First-principles data

crystal & symmetry & system & method & remark & result \\
\hline
rubidium polyphosphate & R3m, no. 160 & ISPIN = 1 & DFT (r2SCAN) & - & calculated direct gap E_g^dir 4.10 eV \\
(211)-oriented Mn4VNb surface & F-43m, no. 216 & - & DFT (r2SCAN) & - & γ_surf 2.17 J m-2 \\
CdMgSi & P3, no. 143 & - & DFT (r2SCAN) & - & density 4.29 g/cm3; E_hull (compound itself excluded from the hull) 115 meV atom⁻¹; atomization energy per atom 2.47 eV atom⁻¹; electronic density of states at the Fermi level N(E_F) 0.14 per eV per atom \\
HfCrNSe2 & P321, no. 150 & - & r2SCAN+rVV10 & the magnetic order is undecided & maximum local magnetic moment 3.04 μB; magnetization 0.40 T; absolute value of the spin polarization at E_F 87 %; energy change from FM to the most stable non-FM ordering 0.0 meV per magnetic atom \\